First-principles data

[RPBE on rescaled r2SCAN geometries] MoP (#187), N interstitial migration (remark: not checked against measurements): migration barrier for 3D diffusion without ZPE correction = 2.27 eV, activation energy for three-dimensional migration including r2SCAN zero-point energy = 2.22 eV
[LC-ωPBE-D3(BJ)/SMD//B3LYP-D4] aqueous cleavage of the Si-H bond of SiH-H on an edge of a ten-atom cage cut from silicon and capped with H, as on a (100) face (a cluster model of silicon) by acid hydrolysis with H3O⁺, 3 further explicit waters, etchant at 1 mol/L, direct path with no adduct (remark: this method missed its lab check; probably too high, as the hydronium must stay beside the bond): ΔG‡(25 °C, largest rise from reactants or any earlier minimum) = 131.9 kJ/mol, log10(k_Eyring/s⁻¹) per bond at 25 °C with 1 mol/L etchant = -10.3
[LAK on r2SCAN geometries] amorphous Ga-Zn-O with Ga:Zn = 1:1, O atom (bonded to 4 Zn; 3.10 Å from the defect) at an O vacancy holding one H (charge -1; as H on metal; the missing O was bonded to 1 Ga and 3 Zn; nearest metals Ga at 1.8 Å, Zn at 2.6 Å, Zn at 2.6 Å, Zn at 2.7 Å and Ga at 2.8 Å) (remark: such values missed their lab check; a learned potential made the glass; metals trap two of the electrons; includes a lasting rearrangement of the glass; the sign means little, as η is near 1): ¹⁷O QCC (C_Q) = 1.84 MHz
[TASK on r2SCAN+rVV10 geometries] polar Pca2_1 HfO2(001) slab between the (110) faces of two molybdenum electrodes shorted together, 8 cation planes thick, bcc Mo strained to fit the film, abrupt single-domain model, polarization counted from cubic fluorite, with 1 O added for each outermost cation at its top interface, polarized toward the top interface (remark: not checked against measurements): out-of-plane electric field Ez inside the film (negative if antiparallel to P) = 0.3 MV/cm
[B3LYP-D4/C-PCM with no outer waters] [VO(C2H4NO2)(H2O)3]⁺ in aqueous solution, distorted octahedral, doublet, ligand bound by 1 amine N and 1 carboxyl O; ligand, in any protonation state: glycinate: oxygen–hydrogen bond length for the most positive hydrogen = 0.972 angstrom, zero-point vibrational energy = 390.7 kJ/mol, number of atoms coordinated to V = 6
[HSE06 ΔSCF on r2SCAN+rVV10 geometries] hydroxylated α-Al2O3(0001) surface with 15.3 bridging OH groups per nm², C atom (in a molecule with no bond to the surface; bonded to 2 H and 2 C; one of 2 alike) of intact adsorbed butanal, coverage 0.73 per nm²: C 1s BE (vs. E_vac of the adsorbate-free surface, one-point calibration to experiment) = 289.95 eV
[r2SCAN with semicore states] amorphous In-Zn-O with In:Zn = 1:5, Zn atom (bonded to 4 O at 1.93 to 1.99 Å), defect-free, quenched sample 3 (remark: such values missed their lab check; a learned potential made the glass): QCC C_Q for Zn-67 = -14.2 MHz
[PBE0-D3(BJ)//ωB97X-D3(BJ)] reactant complex (RC) of the protolysis WCl5(g) + CH3CH2OH(g) → W(CH3CH2O)Cl4(g) + HCl(g), doublet (remark: not checked against measurements; strong spin-orbit coupling is left out): enthalpy change from the free reactants at 298 K = -82.3 kJ/mol
[HSE06 on r2SCAN geometries] a-Ga2O3, O atom (bonded to 3 Ga; 2.38 Å from the defect) at an O vacancy (charge 0; the missing O was bonded to 4 Ga; nearest metals Ga at 1.2 Å, Ga at 1.7 Å, Ga at 2.2 Å, Ga at 2.5 Å and Ga at 3.5 Å) (remark: such values missed their lab check; a learned potential made the glass; the sign means little, as η is near 1): ¹⁷O QCC (C_Q) = 5.61 MHz
[r2SCAN+rVV10//rev-vdW-DF2] bromine transfer from adsorbed MoBr3 to the Si-terminated (10-11) surface of hexagonal MoSi2 to form adsorbed MoBr2 (remark: this method puts whole depositions too far uphill; the surface itself rearranges): ΔE of reaction with adsorbates at infinite separation = -0.62 eV
[HSE06 on r2SCAN geometries] amorphous InGaZnO_x (In/Ga/Zn molar ratio 2/1/3), O atom (bonded to 3 In and 1 Zn; to 3 In without the defect; 2.98 Å from the defect) at an O vacancy (charge +2; the missing O was bonded to 3 In and 1 Zn; nearest metals Zn at 2.1 Å, In at 2.2 Å, In at 2.4 Å, In at 2.6 Å and In at 3.5 Å) (remark: such values missed their lab check; a learned potential made the glass; includes a lasting rearrangement of the glass): ¹⁷O QCC (C_Q) = 6.71 MHz
[r2SCAN+rVV10] LaF3(0001), ligand transfer F* + NbCl5 → Cl* + NbFCl4, which hands Cl to a top La atom (originally bonded to 9 F), 1.33 nm² cell (remark: not checked against measurements): pre-reaction adsorption energy, negative for a bound state = -1.77 eV, overall reaction energy, separated reactants to separated products = -0.40 eV, E(adsorbed products) − E(separated reactants) = -1.09 eV, desorption energy of the product molecule = 0.69 eV
[RPBE ΔSCF on r2SCAN+rVV10 geometries] bare Ir(111), surface Ir atom (bonded to H and 9 Ir, and to Si of the adsorbate; 0.1 Å above the adsorbate-free surface's top heavy atom; one of 3 alike) beside the adsorbed product of the step SiH3* → SiH2* + H* (earlier: SiH4 dissociates at its bond to H), coverage 0.98 per nm² (remark: its lab check passed, but had no case like this; one H had left the Si atom beforehand, which the equation doesn't show; the product may have lower forms): BE(Ir 4f7/2) relative to the Fermi edge with single-line experimental calibration = 60.50 eV, Ir 4f7/2 binding energy shift relative to the substrate peak = -0.31 eV
[DFT-PBEsol] W (#229), [0-11]-oriented step edge, as found on vicinal surfaces inclined toward (100), on the (211) face, unreconstructed, one layer high, from the vicinal (12 5 5) surface with terraces 15.5 Å wide, for the W atom with 10 neighbours within 3.28 Å: atomic shift from the bulk-truncated position perpendicular to the vicinal plane (positive toward the vacuum) = -0.10 angstrom, average bond length change relative to bulk = -1.3 %, centroid of the occupied d-projected DOS with respect to EF = -2.26 eV
[PBEsol ΔSCF on r2SCAN+rVV10 geometries] adsorbate-free Rh(111), C atom (bonded to 3 H and Pt; one of 2 alike) of intact adsorbed Pt(MeCp)Me3, coverage 1.01 per nm² (remark: not checked against measurements; partly dissociated, with a bond stretched by over 18%): C 1s XPS chemical shift vs. C bonded to 3 H and Pt in gas-phase (MeCp)PtMe3 (adsorbate-free surface work function added) = -0.85 eV
[r2SCAN+rVV10] SH/H-terminated Ge(100)-(2×1) (one of each per dimer, all SH on the same side of the dimer row), gain peak (mostly the antisymmetric deformation of CH3 bonded to N; the higher in wavenumber of 2 such) in the infrared difference spectrum (after less before, reacting groups only, field normal to the surface, 20 cm-1 line width) of the step S-H* + Hf(NMe2)4 → S-Hf(NMe2)3* + HNMe2, 1.3 nm² cell (remark: not checked against measurements; the product may have lower forms): gain in integrated IR intensity per cell, taken as that of one line of matching height = 9.4 km/mol